Simulation summary

When Mg2Zn4SSe2Te3 in Pm is calculated with MACE-MPA-0 (machine-learned potential), the polycrystalline shear modulus in the Voigt-Reuss-Hill approximation is 19.35 GPa, the modulus of elasticity (Hill average) is 50.87 GPa, the highest Γ-point phonon frequency of the simulation cell is 309.9 cm^-1, the excess enthalpy over a mechanical mixture of Pm Zn$_6$SSe$_2$Te$_3$ and Pm Mg$_6$SSe$_2$Te$_3$ is 15.82 meV per atom, the Poisson's ratio (Voigt–Reuss–Hill average) is 0.314 and the speed of sound (longitudinal, polycrystalline) is 3.996 km/s.
When Mg3AsClI2 in #6 is calculated with PBEsol, the polycrystalline shear modulus in the Voigt-Reuss-Hill approximation is 7.00 GPa, the modulus of elasticity (Hill average) is 18.90 GPa, the highest Γ-point phonon frequency of the simulation cell is 344.5 cm^-1, the Poisson's ratio (Voigt–Reuss–Hill average) is 0.350, the speed of sound (longitudinal, polycrystalline) is 3.074 km/s and the v$_t$ (polycrystal) is 1.477 km/s.
We ran MACE-MPA-0+D3(BJ) (machine-learned potential) on orthorhombic In$_4$S$_4$TeSe in Imm2 and found that its polycrystalline shear modulus in the Voigt-Reuss-Hill approximation is 9.72 GPa, its modulus of elasticity (Hill average) is 24.86 GPa, its Poisson's ratio (Voigt–Reuss–Hill average) is 0.279, its speed of sound (longitudinal, polycrystalline) is 2.713 km/s, its v$_t$ (polycrystal) is 1.501 km/s and its θ$_D$ from elastic constants is 159.2 K.
When monoclinic Ta$_2$W$_2$Ti in C2/m is calculated with PET-MAD-S 1.6 (machine-learned potential), the polycrystalline shear modulus in the Voigt-Reuss-Hill approximation is 55.04 GPa, the modulus of elasticity (Hill average) is 148.2 GPa, the Poisson's ratio (Voigt–Reuss–Hill average) is 0.346, the speed of sound (longitudinal, polycrystalline) is 3.911 km/s, the v$_t$ (polycrystal) is 1.898 km/s and the θ$_D$ from elastic constants is 247.4 K.
When CoSnCl5F in P1 is calculated with PBEsol, the polycrystalline shear modulus in the Voigt-Reuss-Hill approximation is 20.52 GPa, the modulus of elasticity (Hill average) is 50.59 GPa, the highest Γ-point phonon frequency of the simulation cell is 385.0 cm^-1, the maximum local spin moment is 2.436 μB, the excess enthalpy over a mechanical mixture of R$\bar{3}$ CoSnF$_6$ and R$\bar{3}$ CoSnCl$_6$ is 31.75 meV per atom and the Poisson's ratio (Voigt–Reuss–Hill average) is 0.232.
We ran SevenNet-0 (machine-learned potential) on TiAlC2 in P4/mmm and found that its polycrystalline shear modulus in the Voigt-Reuss-Hill approximation is 125.3 GPa, its modulus of elasticity (Hill average) is 326.2 GPa, its C11 is 437.6 GPa, its C12 is 186.6 GPa, its C13 is 186.3 GPa and its C33 is 473.0 GPa.
When rhombohedral Mg$_2$Al$_3$InSe$_8$ in R$\bar{3}$m is calculated with PET-OMAD-S (machine-learned potential), the polycrystalline shear modulus in the Voigt-Reuss-Hill approximation is 25.06 GPa, the modulus of elasticity (Hill average) is 66.29 GPa, the highest Γ-point phonon frequency of the simulation cell is 351.4 cm^-1, the excess enthalpy over a mechanical mixture of Fd$\bar{3}$m MgAl$_2$Se$_4$ and Fd$\bar{3}$m MgIn$_2$Se$_4$ is 6.637 meV per atom, the Poisson's ratio (Voigt–Reuss–Hill average) is 0.323 and the speed of sound (longitudinal, polycrystalline) is 4.598 km/s.
When trigonal Ba$_2$SF$_2$ in P$\bar{3}$m1 is calculated with PBEsol, the polycrystalline shear modulus in the Voigt-Reuss-Hill approximation is 25.17 GPa, the modulus of elasticity (Hill average) is 65.30 GPa, the C11 is 83.04 GPa, the C12 is 35.57 GPa and the C13 is 39.63 GPa.
We ran GFN1-xTB (tight binding) on orthorhombic Sn$_2$Ge$_5$C in Cmm2 and found that its polycrystalline shear modulus in the Voigt-Reuss-Hill approximation is 16.07 GPa, its modulus of elasticity (Hill average) is 44.96 GPa, its highest Γ-point phonon frequency of the simulation cell is 429.7 cm^-1, its Poisson's ratio (Voigt–Reuss–Hill average) is 0.399, its calculated Vickers hardness (empirical relation) is 2.427 GPa and its speed of sound (longitudinal, polycrystalline) is 4.076 km/s.
When cubic Nb$_2$MoRh in Fm$\bar{3}$m is calculated with PET-OMAD-S (machine-learned potential), the polycrystalline shear modulus in the Voigt-Reuss-Hill approximation is 67.74 GPa, the modulus of elasticity (Hill average) is 183.7 GPa, the C11 is 291.1 GPa, the C12 is 174.0 GPa, the C44 is 74.67 GPa and the Poisson's ratio (Voigt–Reuss–Hill average) is 0.356.
We ran PET-OMAD-S (machine-learned potential) on tetragonal SrScSn in P4/nmm and found that its polycrystalline shear modulus in the Voigt-Reuss-Hill approximation is 22.07 GPa, its modulus of elasticity (Hill average) is 56.07 GPa, its C11 is 68.19 GPa, its C12 is 24.09 GPa, its C13 is 29.90 GPa and its C33 is 62.49 GPa.
When tetragonal BeSiBi$_2$ in I$\bar{4}$2d is calculated with PBEsol, the polycrystalline shear modulus in the Voigt-Reuss-Hill approximation is 31.96 GPa, the modulus of elasticity (Hill average) is 79.45 GPa, the C11 is 80.73 GPa, the C12 is 38.00 GPa, the C13 is 35.83 GPa and the C33 is 82.84 GPa.
We ran PET-OMat-S (machine-learned potential) on tetragonal TiMoCu in P4/nmm and found that its polycrystalline shear modulus in the Voigt-Reuss-Hill approximation is 75.91 GPa, its modulus of elasticity (Hill average) is 197.6 GPa, its C11 is 262.4 GPa, its C12 is 136.7 GPa, its C13 is 107.2 GPa and its C33 is 268.5 GPa.
When Pd5ZnAs in P4/mmm is calculated with PET-OMat-S (machine-learned potential), the polycrystalline shear modulus in the Voigt-Reuss-Hill approximation is 51.73 GPa, the modulus of elasticity (Hill average) is 138.7 GPa, the C11 is 196.0 GPa, the C12 is 114.5 GPa, the C13 is 122.8 GPa and the C33 is 192.0 GPa.
When trigonal Ag$_2$SbGaO$_4$ in P$\bar{3}$m1 is calculated with PBEsol, the polycrystalline shear modulus in the Voigt-Reuss-Hill approximation is 28.61 GPa, the modulus of elasticity (Hill average) is 79.15 GPa, the C11 is 131.1 GPa, the C12 is 66.58 GPa and the C13 is 96.74 GPa.
When orthorhombic Hg$_3$ZnS$_2$Se$_2$ in Cmm2 is calculated with PET-OMAD-S (machine-learned potential), the polycrystalline shear modulus in the Voigt-Reuss-Hill approximation is 17.15 GPa, the modulus of elasticity (Hill average) is 46.76 GPa, the Poisson's ratio (Voigt–Reuss–Hill average) is 0.363, the speed of sound (longitudinal, polycrystalline) is 3.304 km/s, the v$_t$ (polycrystal) is 1.532 km/s and the θ$_D$ from elastic constants is 175.1 K.
We ran PET-MAD-S 1.6 (machine-learned potential) on orthorhombic Hg$_6$S$_5$Se in Pmm2 and found that its polycrystalline shear modulus in the Voigt-Reuss-Hill approximation is 12.22 GPa, its modulus of elasticity (Hill average) is 34.01 GPa, its Poisson's ratio (Voigt–Reuss–Hill average) is 0.392, its speed of sound (longitudinal, polycrystalline) is 3.030 km/s, its v$_t$ (polycrystal) is 1.279 km/s and its θ$_D$ from elastic constants is 144.0 K.
When monoclinic Sr$_2$MnZnO$_2$Te$_2$ in Cm is calculated with PET-OMat-S (machine-learned potential), the polycrystalline shear modulus in the Voigt-Reuss-Hill approximation is 21.84 GPa, the modulus of elasticity (Hill average) is 56.58 GPa, the highest Γ-point phonon frequency of the simulation cell is 554.8 cm^-1, the Poisson's ratio (Voigt–Reuss–Hill average) is 0.295, the speed of sound (longitudinal, polycrystalline) is 3.922 km/s and the v$_t$ (polycrystal) is 2.113 km/s.
When triclinic CdAlInGeSbAs$_3$ in P1 is calculated with LDA, the polycrystalline shear modulus in the Voigt-Reuss-Hill approximation is 31.05 GPa, the modulus of elasticity (Hill average) is 79.68 GPa, the highest Γ-point phonon frequency of the simulation cell is 345.9 cm^-1, the excess enthalpy over a mechanical mixture of Cm CdIn$_2$GeSbAs$_3$ and Cm CdAl$_2$GeSbAs$_3$ is -0.834 meV per atom, the Poisson's ratio (Voigt–Reuss–Hill average) is 0.283 and the speed of sound (longitudinal, polycrystalline) is 4.362 km/s.
When monoclinic CdInGaSe$_2$Te$_2$ in C2 is calculated with PET-MAD-S 1.6 (machine-learned potential), the polycrystalline shear modulus in the Voigt-Reuss-Hill approximation is 16.05 GPa, the modulus of elasticity (Hill average) is 40.82 GPa, the Poisson's ratio (Voigt–Reuss–Hill average) is 0.272, the speed of sound (longitudinal, polycrystalline) is 3.087 km/s, the v$_t$ (polycrystal) is 1.728 km/s and the θ$_D$ from elastic constants is 181.6 K.
When monoclinic Ra$_4$Sr$_2$Se$_3$S$_3$ in C2 is calculated with PBEsol, the polycrystalline shear modulus in the Voigt-Reuss-Hill approximation is 23.58 GPa, the modulus of elasticity (Hill average) is 59.50 GPa, the highest Γ-point phonon frequency of the simulation cell is 205.8 cm^-1, the excess enthalpy over a mechanical mixture of Immm Ra$_2$SrS$_3$ and Immm Ra$_2$SrSe$_3$ is 6.158 meV per atom, the Poisson's ratio (Voigt–Reuss–Hill average) is 0.262 and the speed of sound (longitudinal, polycrystalline) is 3.552 km/s.
We ran PBEsol on Nb4Rh4Sn3Sb in P-43m and found that its polycrystalline shear modulus in the Voigt-Reuss-Hill approximation is 64.47 GPa, its modulus of elasticity (Hill average) is 172.1 GPa, its C11 is 257.1 GPa, its C12 is 131.4 GPa, its C44 is 65.58 GPa and its Poisson's ratio (Voigt–Reuss–Hill average) is 0.335.
We ran PBEsol on K2PdS3 in C2/m and found that its polycrystalline shear modulus in the Voigt-Reuss-Hill approximation is 15.56 GPa, its modulus of elasticity (Hill average) is 41.46 GPa, its highest Γ-point phonon frequency of the simulation cell is 302.9 cm^-1, its Poisson's ratio (Voigt–Reuss–Hill average) is 0.332, its speed of sound (longitudinal, polycrystalline) is 4.270 km/s and its v$_t$ (polycrystal) is 2.140 km/s.
When Ge5S2Te3 in Cm is calculated with LDA, the polycrystalline shear modulus in the Voigt-Reuss-Hill approximation is 30.11 GPa, the modulus of elasticity (Hill average) is 74.59 GPa, the Poisson's ratio (Voigt–Reuss–Hill average) is 0.239, the speed of sound (longitudinal, polycrystalline) is 3.888 km/s and the v$_t$ (polycrystal) is 2.278 km/s.
We ran PET-OMat-S (machine-learned potential) on monoclinic Ca$_4$Cu$_3$AuGa$_2$ in Cm and found that its polycrystalline shear modulus in the Voigt-Reuss-Hill approximation is 20.27 GPa, its modulus of elasticity (Hill average) is 53.67 GPa, its highest Γ-point phonon frequency of the simulation cell is 200.4 cm^-1, its excess enthalpy over a mechanical mixture of Immm Ca$_2$Cu$_2$Ga and Immm Ca$_2$Au$_2$Ga is -2.501 meV per atom, its Poisson's ratio (Voigt–Reuss–Hill average) is 0.324 and its speed of sound (longitudinal, polycrystalline) is 3.842 km/s.
When BaGa3Mg in I4mm is calculated with PET-OMAD-S (machine-learned potential), the polycrystalline shear modulus in the Voigt-Reuss-Hill approximation is 9.70 GPa, the modulus of elasticity (Hill average) is 26.98 GPa, the C11 is 63.41 GPa, the C12 is 20.86 GPa, the C13 is 33.37 GPa and the C33 is 70.29 GPa.
When Ba3CoN2O in P4/mmm is calculated with SevenNet-0 (machine-learned potential), the polycrystalline shear modulus in the Voigt-Reuss-Hill approximation is 18.54 GPa, the modulus of elasticity (Hill average) is 49.31 GPa, the C11 is 71.66 GPa, the C12 is 36.23 GPa, the C13 is 33.55 GPa and the C33 is 86.13 GPa.
When orthorhombic SnPtO$_4$ in Fdd2 is calculated with PET-OMAD-S (machine-learned potential), the polycrystalline shear modulus in the Voigt-Reuss-Hill approximation is 84.06 GPa, the modulus of elasticity (Hill average) is 222.5 GPa, the highest Γ-point phonon frequency of the simulation cell is 750.5 cm^-1, the excess enthalpy over a mechanical mixture of Pnnm PtO$_2$ and Pnnm SnO$_2$ is 35.41 meV per atom, the Poisson's ratio (Voigt–Reuss–Hill average) is 0.324 and the speed of sound (longitudinal, polycrystalline) is 5.933 km/s.
We ran PBEsol on trigonal BaVZnF$_6$ in P312 and found that its polycrystalline shear modulus in the Voigt-Reuss-Hill approximation is 17.54 GPa, its modulus of elasticity (Hill average) is 48.30 GPa, its C11 is 89.16 GPa, its C12 is 61.71 GPa, its C13 is 53.42 GPa and its C33 is 77.89 GPa.
We ran MACE-MPA-0 (machine-learned potential) on tetragonal AgHfPd$_2$ in P4/mmm and found that its polycrystalline shear modulus in the Voigt-Reuss-Hill approximation is 48.92 GPa, its modulus of elasticity (Hill average) is 131.7 GPa, its C11 is 183.6 GPa, its C12 is 146.2 GPa, its C13 is 106.0 GPa and its C33 is 200.9 GPa.
We ran PBEsol on monoclinic InGaAlPTe$_3$ in Cm and found that its polycrystalline shear modulus in the Voigt-Reuss-Hill approximation is 22.38 GPa, its modulus of elasticity (Hill average) is 56.70 GPa, its highest Γ-point phonon frequency of the simulation cell is 377.8 cm^-1, its excess enthalpy over a mechanical mixture of Cm Ga$_2$AlPTe$_3$ and Cm In$_2$AlPTe$_3$ is 0.167 meV per atom, its Poisson's ratio (Voigt–Reuss–Hill average) is 0.267 and its speed of sound (longitudinal, polycrystalline) is 3.690 km/s.
We ran SevenNet-0 (machine-learned potential) on trigonal SrLaAg$_2$Ga$_2$ in P$\bar{3}$m1 and found that its polycrystalline shear modulus in the Voigt-Reuss-Hill approximation is 15.34 GPa, its modulus of elasticity (Hill average) is 41.09 GPa, its C11 is 80.26 GPa, its C12 is 43.19 GPa, its C13 is 30.25 GPa and its C33 is 43.80 GPa.